First-principles data

GGA-PBEsol gives intermetallic PdRh2 (space group P-3m1, No. 164) a resistivity from phonons at 300 K (in the basal plane) of 7.642 μΩ cm, a resistivity from phonons at 300 K (along c) of 8.872 μΩ cm, an electron-phonon coupling constant λ of 0.389 and an electrons' mean free path at 300 K of 5.956 nm.

GGA-PBEsol predicts that ordered NiGa0.5Al0.5 (space group P4/mmm, No. 123) has a resistivity from phonons at 300 K (in the basal plane) of 7.295 μΩ cm, a resistivity from phonons at 300 K (along c) of 8.510 μΩ cm, an electron-phonon coupling constant λ of 0.352 and an electrons' mean free path at 300 K of 13.24 nm.

r²SCAN predicts that ZrV5W2 (space group I4/mmm) has a resistivity from phonons at 300 K (in the basal plane) of 30.08 μΩ cm, a resistivity from phonons at 300 K (along c) of 30.16 μΩ cm, an electron-phonon coupling constant λ of 1.456 and an electrons' mean free path at 300 K of 1.849 nm.

r²SCAN gives HfV2B6 (space group P6/mmm) a resistivity from phonons at 300 K (in the basal plane) of 11.92 μΩ cm, a resistivity from phonons at 300 K (along c) of 10.15 μΩ cm, an electron-phonon coupling constant λ of 0.311 and an electrons' mean free path at 300 K of 9.418 nm.

r²SCAN predicts that intermetallic Y4Ga2Al (space group R-3m, No. 166) (on the lattice of Ca4Ga2Al) (remark: doubtful) has a resistivity from phonons at 300 K (in the basal plane) of 243.7 μΩ cm, a resistivity from phonons at 300 K (along c) of 231.8 μΩ cm, an electron-phonon coupling constant λ of 0.939 and an electrons' mean free path at 300 K of 1.309 nm.

r²SCAN predicts that Sc4TiN4 (scandium titanium nitride) (space group I4/m, No. 87) has a resistivity from phonons at 300 K (in the basal plane) of 26.57 μΩ cm, a resistivity from phonons at 300 K (along c) of 46.88 μΩ cm, an electron-phonon coupling constant λ of 0.267 and an electrons' mean free path at 300 K of 7.689 nm.

r²SCAN gives Mo2RhC (molybdenum rhodium carbide) (space group P63/mmc, No. 194) a resistivity from phonons at 300 K (in the basal plane) of 27.78 μΩ cm, a resistivity from phonons at 300 K (along c) of 23.82 μΩ cm, an electron-phonon coupling constant λ of 0.780 and an electrons' mean free path at 300 K of 2.937 nm.

GGA-PBEsol predicts that NiTeSe (space group P3m1, No. 156) (on the lattice of PdTeSe) has a resistivity from phonons at 300 K (in the basal plane) of 28.55 μΩ cm, a resistivity from phonons at 300 K (along c) of 35.69 μΩ cm, an electron-phonon coupling constant λ of 0.503 and an electrons' mean free path at 300 K of 5.305 nm.

GGA-PBEsol gives YCo2B2 (yttrium cobalt boride) (space group I4/mmm, No. 139) a resistivity from phonons at 300 K (in the basal plane) of 14.35 μΩ cm, a resistivity from phonons at 300 K (along c) of 8.142 μΩ cm, an electron-phonon coupling constant λ of 0.216 and an electrons' mean free path at 300 K of 12.66 nm.

r²SCAN gives HfNiSi4 (hafnium nickel silicide) (space group R-3m, No. 166) (on the lattice of TiNiSi4) a resistivity from phonons at 300 K (in the basal plane) of 34.48 μΩ cm, a resistivity from phonons at 300 K (along c) of 18.62 μΩ cm, an electron-phonon coupling constant λ of 0.315 and an electrons' mean free path at 300 K of 9.551 nm.

r²SCAN gives intermetallic Y3PdIn2Al3 (space group P-62m, No. 189) a resistivity from phonons at 300 K (in the basal plane) of 26.79 μΩ cm, a resistivity from phonons at 300 K (along c) of 40.78 μΩ cm, an electron-phonon coupling constant λ of 0.205 and an electrons' mean free path at 300 K of 10.74 nm.

r²SCAN predicts that TiTaW2Mo4 (space group R-3m) has a resistivity from phonons at 300 K (in the basal plane) of 5.583 μΩ cm, a resistivity from phonons at 300 K (along c) of 5.379 μΩ cm, an electron-phonon coupling constant λ of 0.250 and an electrons' mean free path at 300 K of 15.23 nm.

GGA-PBEsol predicts that intermetallic Zr2AuAg (space group I4/mmm, No. 139) (on the lattice of Zr2AuZn) has a resistivity from phonons at 300 K (in the basal plane) of 17.81 μΩ cm, a resistivity from phonons at 300 K (along c) of 20.66 μΩ cm, an electron-phonon coupling constant λ of 0.722 and an electrons' mean free path at 300 K of 3.943 nm.

r²SCAN gives intermetallic SrAu2Al3 (space group P6/mmm, No. 191) a resistivity from phonons at 300 K (in the basal plane) of 14.76 μΩ cm, a resistivity from phonons at 300 K (along c) of 9.246 μΩ cm, an electron-phonon coupling constant λ of 0.447 and an electrons' mean free path at 300 K of 12.26 nm.

r²SCAN predicts that intermetallic Y4RuCu3 (space group P4/mmm, No. 123) has a resistivity from phonons at 300 K (in the basal plane) of 21.99 μΩ cm, a resistivity from phonons at 300 K (along c) of 25.12 μΩ cm, an electron-phonon coupling constant λ of 0.384 and an electrons' mean free path at 300 K of 6.115 nm.

r²SCAN predicts that intermetallic Mg5Li (space group P-62m, No. 189) has a resistivity from phonons at 300 K (in the basal plane) of 6.661 μΩ cm, a resistivity from phonons at 300 K (along c) of 5.506 μΩ cm, an electron-phonon coupling constant λ of 0.227 and an electrons' mean free path at 300 K of 23.31 nm.

r²SCAN predicts that AgCu2AlS4 (silver copper aluminum sulfide) (space group I-42m, No. 121) has a resistivity from phonons at 300 K (in the basal plane) of 59.67 μΩ cm, a resistivity from phonons at 300 K (along c) of 74.23 μΩ cm, an electron-phonon coupling constant λ of 0.497 and an electrons' mean free path at 300 K of 3.732 nm.

GGA-PBEsol gives SrTa2Si2C (space group P4/mmm, No. 123) (on the lattice of SrMo2Si2C) a resistivity from phonons at 300 K (in the basal plane) of 39.63 μΩ cm, a resistivity from phonons at 300 K (along c) of 70.43 μΩ cm, an electron-phonon coupling constant λ of 0.420 and an electrons' mean free path at 300 K of 6.076 nm.

r²SCAN gives Ca2RhAuN (space group P4/mmm) a resistivity from phonons at 300 K (in the basal plane) of 26.12 μΩ cm, a resistivity from phonons at 300 K (along c) of 3.015 μΩ cm, an electron-phonon coupling constant λ of 0.178 and an electrons' mean free path at 300 K of 19.16 nm.

r²SCAN predicts that BaZrCu (space group P4/nmm) has a resistivity from phonons at 300 K (in the basal plane) of 92.85 μΩ cm, a resistivity from phonons at 300 K (along c) of 204.8 μΩ cm, an electron-phonon coupling constant λ of 1.103 and an electrons' mean free path at 300 K of 1.574 nm.

r²SCAN predicts that intermetallic Ta3W2 (space group I4/mmm, No. 139) (on the lattice of Ta3Nb2) has a resistivity from phonons at 300 K (in the basal plane) of 12.21 μΩ cm, a resistivity from phonons at 300 K (along c) of 19.94 μΩ cm, an electron-phonon coupling constant λ of 0.629 and an electrons' mean free path at 300 K of 5.950 nm. In the lab, unstrained Ta0.6W0.4 (alloy, Im-3m) shows a resistivity of 31 μΩ cm (polycrystal, powder metallurgy, read from smoothed curve).

r²SCAN predicts that intermetallic PdRh3 (space group P4/mmm, No. 123) has a resistivity from phonons at 300 K (in the basal plane) of 8.451 μΩ cm, a resistivity from phonons at 300 K (along c) of 9.923 μΩ cm, an electron-phonon coupling constant λ of 0.392 and an electrons' mean free path at 300 K of 5.976 nm.

r²SCAN predicts that intermetallic WPd2Ag (space group P4/mmm, No. 123) has a resistivity from phonons at 300 K (in the basal plane) of 10.09 μΩ cm, a resistivity from phonons at 300 K (along c) of 13.55 μΩ cm, an electron-phonon coupling constant λ of 0.380 and an electrons' mean free path at 300 K of 11.65 nm.

GGA-PBEsol gives LaIrGe (lanthanum iridium germanide) (space group P4/nmm, No. 129) (remark: doubtful) a resistivity from phonons at 300 K (in the basal plane) of 76.70 μΩ cm, a resistivity from phonons at 300 K (along c) of 47.42 μΩ cm, an electron-phonon coupling constant λ of 0.281 and an electrons' mean free path at 300 K of 8.832 nm.

r²SCAN gives TaVN2 (tantalum vanadium nitride) (space group P321, No. 150) a resistivity from phonons at 300 K (in the basal plane) of 25.41 μΩ cm, a resistivity from phonons at 300 K (along c) of 23.38 μΩ cm, an electron-phonon coupling constant λ of 0.149 and an electrons' mean free path at 300 K of 15.23 nm.

GGA-PBEsol gives TiTaAlC (titanium tantalum aluminum carbide) (space group P-3m1, No. 164) a resistivity from phonons at 300 K (in the basal plane) of 12.35 μΩ cm, a resistivity from phonons at 300 K (along c) of 96.72 μΩ cm, an electron-phonon coupling constant λ of 0.175 and an electrons' mean free path at 300 K of 13.97 nm.

r²SCAN predicts that Ta2CAs (space group R3m, No. 160) has a resistivity from phonons at 300 K (in the basal plane) of 24.13 μΩ cm, a resistivity from phonons at 300 K (along c) of 19.96 μΩ cm, an electron-phonon coupling constant λ of 0.740 and an electrons' mean free path at 300 K of 5.114 nm.

r²SCAN gives YHfSb (yttrium hafnium antimonide) (space group P4/nmm, No. 129) a resistivity from phonons at 300 K (in the basal plane) of 28.75 μΩ cm, a resistivity from phonons at 300 K (along c) of 101.3 μΩ cm, an electron-phonon coupling constant λ of 0.342 and an electrons' mean free path at 300 K of 4.937 nm.

r²SCAN gives Sc2GeTe (space group R-3m) (remark: doubtful) a resistivity from phonons at 300 K (in the basal plane) of 25.22 μΩ cm, a resistivity from phonons at 300 K (along c) of 26.69 μΩ cm, an electron-phonon coupling constant λ of 0.101 and an electrons' mean free path at 300 K of 23.69 nm.

GGA-PBEsol predicts that CaCdSi (calcium cadmium silicide) (space group P4/nmm, No. 129) (on the lattice of CaMgSi) has a resistivity from phonons at 300 K (in the basal plane) of 44.12 μΩ cm, a resistivity from phonons at 300 K (along c) of 86.58 μΩ cm, an electron-phonon coupling constant λ of 0.216 and an electrons' mean free path at 300 K of 9.303 nm.

r²SCAN gives intermetallic W2RuNi (space group I4/mmm, No. 139) a resistivity from phonons at 300 K (in the basal plane) of 9.712 μΩ cm, a resistivity from phonons at 300 K (along c) of 12.40 μΩ cm, an electron-phonon coupling constant λ of 0.392 and an electrons' mean free path at 300 K of 10.01 nm.

r²SCAN predicts that Mg3Pd4Al2 (space group P-3m1) has a resistivity from phonons at 300 K (in the basal plane) of 7.167 μΩ cm, a resistivity from phonons at 300 K (along c) of 11.87 μΩ cm, an electron-phonon coupling constant λ of 0.342 and an electrons' mean free path at 300 K of 13.78 nm.